UAsN [P4/nmm]
functional: r²SCAN
remark: the crystal is unstable
exothermicity of the reaction with ice: 1.28 eV per molecule

U4As3N4 [Amm2]
functional: r²SCAN
exothermicity of the reaction with ice: 1.06 eV per molecule

USeS [Pnma], species: ice, start: crystal
functional: GGA-PBE
exothermicity of the reaction with ice: 0.21 eV per molecule
first-step gravimetric water uptake from ice, relative to the starting solid: 1.3 %

PtUGe [Pnma]
functional: r²SCAN
exothermicity of the reaction with ice: 2.00 eV per molecule

UB2C [Pmma]
functional: r²SCAN
exothermicity of the reaction with ice: 2.45 eV per molecule

UAsSe [P4/nmm]
functional: r²SCAN
exothermicity of the reaction with ice: 0.93 eV per molecule

GaFeU [P-62m]
functional: r²SCAN
remark: the crystal is unstable
exothermicity of the reaction with ice: 3.87 eV per molecule

U2AsSe [C2/c]
functional: r2SCAN+rVV10
exothermicity of the reaction with ice: 3.87 eV per molecule

UPS [P4/nmm]
functional: r²SCAN
exothermicity of the reaction with ice: 0.90 eV per molecule

UNSe [P4/nmm], species: ice, start: crystal
functional: GGA-PBE
exothermicity of the reaction with ice: 0.44 eV per molecule
first-step gravimetric water uptake from ice, relative to the starting solid: 8.2 %

PdUSb [P63mc]
functional: r2SCAN+rVV10
exothermicity of the reaction with ice: 2.26 eV per molecule

U2AsS [R-3m]
functional: r²SCAN
remark: the crystal is unstable
exothermicity of the reaction with ice: 3.26 eV per molecule

U2PS [C2/c]
functional: r²SCAN
exothermicity of the reaction with ice: 2.82 eV per molecule

PtUAs [P-3m1]
functional: r²SCAN
exothermicity of the reaction with ice: 1.84 eV per molecule

U2CrN3 [Immm]
functional: r²SCAN
remark: the crystal is unstable
exothermicity of the reaction with ice: 2.25 eV per molecule

B2 UAs
functional: r²SCAN
remark: the crystal is unstable
exothermicity of the reaction with ice: 3.95 eV per molecule